First-principles data

crystal; space group; system; method; remark; result
tetragonal TaCaNO2(100); I4/mcm, #140; d_slab = 10.9 Å; WC; -; IP 4.81 eV
rhombohedral Sn2CdZnO6; R3, #146; -; r²SCAN; -; bulk modulus B 186 GPa
Sn4HfSSe9; -; P_Se defect (site 2 of 9) in a sheet, 1 of 18 replaced; r²SCAN; -; substitution energy E_sub 2.36 eV
rhombohedral Pb2AgLiCl6; R3, #146; neutral O_i defect, 40 atoms/cell; AM05; -; "theoretical max. energy gap near EF 2.597 eV; theoretical energy gap between occupied and unoccupied states 2.597 eV"
monoclinic BiScS2(010); C2/c, #15; d_slab = 9.1 Å; AM05; doubtful: it includes the strain energy of another functional's geometry; surface formation energy 0.63 J m⁻²
AlCuCoIr; -; (110)-cut slab, about 8 Å thick, with ruthenium in place of the outermost aluminum; PBEsol; -; "average nearest-neighbor distance ⟨dNN⟩ 2.456 Å; separation of the outermost nuclei along the surface normal 7.069 Å; dNN between a substituted site and the rest of the film 2.367 Å"
tetragonal CuPd9Zr2; P4/mmm, #123; neutral V_Pd defect (site 4 of 4), 24 atoms/cell; rMS-RPBEl; -; density of states within about 0.4 eV of the Fermi energy 0.611 states/eV per atom
RuFeSi; Cmcm; -; PBEsol+DMFT; -; "largest long-lived d-shell local moment in the paramagnetic state 1.214 Bohr magnetons; largest instantaneous d-shell magnetic moment 2.029 Bohr magnetons"